Simulation summary

crystal & symmetry & case & functional & remark & result & measured \\
\hline
HfTaC2 & P4/mmm & neutral C vacancy (next to 4 Hf and 2 Ta), 32-atom cell & rev-vdW-DF2 & - & D(E) averaged from about 0.4 eV below to about 0.4 eV above EF 0.265 states/eV per atom & - \\
tetragonal As2 Ga3 Sb1 & I-4m2 & - & MACE-MPA-0 (machine-learned potential) & - & atomic volume 25.7 A^3/atom & - \\
orthorhombic O4 Ru1 V1 & Cmmm & (010)-oriented surface, film 9.9 angstroms in thickness & r2SCAN meta-GGA & - & D(E) averaged from about 0.2 eV below to about 0.2 eV above EF 0.662 states/eV per atom & - \\
orthorhombic Al1 As3 Ga1 In1 & Imm2 & (010)-oriented surface, film 4.1 angstroms in thickness & r2SCAN meta-GGA & - & average nearest-neighbor distance 2.430 Å; film thickness measured between the outermost atomic centers 3.098 Å; shortest interatomic distance 2.384 Å & - \\
monoclinic Nb6C5 & - & (110)-oriented surface, film 9.1 angstroms in thickness & GGA-PBE & - & D(E) averaged from about 0.2 eV below to about 0.2 eV above EF 0.516 states/eV per atom & - \\
PtSeS & P21/c & - & DFT-LDA & doubtful: it includes the strain energy of another functional's geometry & formation energy -0.33 eV/atom & - \\
Si3Ge3N8 & Pm & - & GGA-PBE & - & atomic volume 11.6 A^3/atom & - \\
tetragonal LaC2 & I4/mmm & - & r2SCAN meta-GGA & - & D(E) averaged from about 0.2 eV below to about 0.2 eV above EF 0.327 states/eV per atom; mean magnitude of the group velocity on the Fermi surface 7.547 10⁵ m/s & - \\
tetragonal Cs2 I6 Pd1 & I4/mmm & (100)-oriented surface, film 13.8 angstroms in thickness & r2SCAN meta-GGA & - & VBM depth below vacuum 6.17 eV & - \\
monoclinic Ge1 N4 Sn1 Zn2 & Pc & C_N center (site 3 of 4), C doping level: 12.5% & r2SCAN meta-GGA & - & net μ_spin per cell 1 μ_B; largest single-site spin moment (m_max) 0.191 μ_B & - \\
trigonal Pt2 S2 Se1 Te1 & P3m1 & Ga_Pt center (next to 3 S and 3 Te), Ga doping level: 25% & r2SCAN meta-GGA & doubtful: the average over energy may be far from the value at the Fermi level itself, and can even change the other way & D(E) averaged from about 0.4 eV below to about 0.4 eV above EF 0.214 states/eV per atom & - \\
PbFCl-type zirconium oxide sulfide & - & (100)-oriented surface, film 3.6 angstroms in thickness & DFT-LDA & - & VBM depth below vacuum 6.67 eV & - \\
tetragonal Bi1 Ga2 Se4 & P4/nnc & neutral V_Bi center, 28-atom cell, μi = μi(pure element) & GGA-PBEsol & - & defect formation energy 2.17 eV & - \\
trigonal Co3 Ir1 Ni2 & P-3m1 & - & PET-OMat-S (machine-learned potential) & - & G_VRH 108.7 GPa; isotropic Young's modulus in the Voigt–Reuss–Hill (VRH) scheme 279.7 GPa; C11 407.5 GPa; C12 157.4 GPa; C13 113.8 GPa; C33 389.4 GPa & - \\
BaSi2 (barium silicide) & - & (11-20) thin film, with a thickness of about 10 Å & DFT-LDA & - & lattice parameter a 4.976 Å; unit-cell edge length b 7.029 Å; average nearest-neighbor distance 2.700 Å; thickness excluding van der Waals radii 8.652 Å & - \\
rhombohedral Au2 I1 S3 & R-3m & neutral V_Au center (6-fold site), 24-atom cell, μi = μi(pure element) & GGA-PBEsol & - & defect formation energy -0.25 eV & - \\
In2GaAsSb2 & Imm2 & (010) surface, 13.5 Å film & GGA-PBE & - & work function Φ 4.49 eV & - \\
tetragonal BiF5 (bismuth(V) fluoride) & I4/m & - & GGA-PBE & - & calculated max. energy gap near EF 3.496 eV; calculated gap between the highest occupied and lowest unoccupied levels 2.089 eV & - \\
trigonal Al1 As1 Ga1 N1 & P3m1 & - & r²SCAN+SOC & - & D(E) averaged from about 0.4 eV below to about 0.4 eV above EF 0.108 states/eV per atom & - \\
orthorhombic As1 Ge1 Se1 & Pnna & - & HSE06 hybrid DFT & - & calculated smallest direct gap 2.054 eV & - \\
rhombohedral Co3 Ir1 Si4 & R3 & Fe_Ir center, 1 in every 4 substituted & PET-OMat-S (machine-learned potential) & - & substitution energy E_sub -0.03 eV & - \\
tetragonal Al1 Cu1 & P4/mmm & with +1.5% equibiaxial strain applied parallel to (001) & GGA-PBEsol & - & D(E) averaged from about 0.4 eV below to about 0.4 eV above EF 0.309 states/eV per atom & - \\
rhombohedral MoF3 (molybdenum(III) fluoride) & R-3c & - & GGA-PBEsol & - & largest single-site spin moment (m_max) 2.301 μ_B & ordered moment 3 μB (rhombohedral VF3 type, for Mo, approximate, neutron diffraction) \\
ilmenite-type LN & - & (0001)-oriented surface, film 9.5 angstroms in thickness & HSE06@PBE & - & electron affinity χ 1.95 eV & LiNbO3 (R3c): electron affinity 1.5 eV \\
Y2Sc2InN5 & I4mm & (110) surface, 9.4 Å film & GGA-PBEsol & - & average nearest-neighbor distance 2.225 Å; film thickness measured between the outermost atomic centers 7.149 Å; shortest interatomic distance 2.128 Å & - \\
tetragonal TaN (tantalum mononitride) & I41md & - & SevenNet-0 (machine-learned potential) & - & G_VRH 148.3 GPa; isotropic Young's modulus in the Voigt–Reuss–Hill (VRH) scheme 387.7 GPa; C11 583.3 GPa; C12 251.6 GPa; C13 216.8 GPa; C33 499.7 GPa & TaN (hcp): Young's modulus 575.6 GPa \\
rhombohedral CsMgCl3 (cesium magnesium trichloride) & R-3m & - & r2SCAN meta-GGA & - & lattice parameter a 7.267 Å; c-axis lattice parameter 27.03 Å; ρ_calc 3.186 g/cm3; average nearest-neighbor distance 2.725 Å; mean interatomic distance between chlorine and its 2 nearest neighbouring atoms 2.504 Å & CsMgCl3 (hexagonal, CsNiCl3 type, P63/mmc): density 3.07 g/cm³ (single crystal, directly measured density) \\
InAl2AsBi2 & Cm & (010) surface, 6.7 Å film & SevenNet-0 (machine-learned potential) & - & surface formation energy 0.32 J m⁻² & - \\
bct elemental tin & I4/mmm & Pb_Sn center, Pb doping level: 12.5% & vdW-DF-cx & - & D(E) averaged from about 0.4 eV below to about 0.4 eV above EF 0.560 states/eV per atom & - \\
tetragonal Cd2 Se1 Te1 & P-4m2 & - & GGA-PBEsol & - & G_VRH 14.60 GPa; isotropic Young's modulus in the Voigt–Reuss–Hill (VRH) scheme 39.65 GPa; highest Γ-point phonon frequency of the simulation cell 173.3 cm⁻¹; enthalpy of mixing ΔH_mix from the F-43m end members CdTe and CdSe 13.54 meV atom⁻¹; Poisson's ratio νH in the Hill approximation 0.358; vL (polycrystal) 3.388 km s⁻¹ & - \\
Mo2S3Se & Pm & sheet, 1 layer & DFT-LDA & - & effective mass of electrons 0.47 m₀ & - \\
ZrTi3O8 & I-42m & - & rigid-ion Morse (force field) & - & atomic volume 11.3 A^3/atom & - \\